{"formula": "monoclinic Zn2Hg2Se2STe", "sg": "No. 6", "xc": "r2SCAN+D4", "remark": "doubtful: it includes the strain energy of another functional's geometry", "ΔHf [eV/atom]": -0.47}
{"formula": "trigonal Pd2Cd3", "sg": "No. 164", "xc": "SG4", "ΔHf [eV/atom]": -0.25}
{"formula": "HfZrPt2S8", "sg": "C2/m", "xc": "HSE06+D3(BJ)", "ΔHf [eV/atom]": -1.20}
{"formula": "tetragonal K2CdSnS4", "sg": "No. 82", "xc": "PBEsol", "ΔHf [eV/atom]": -0.87}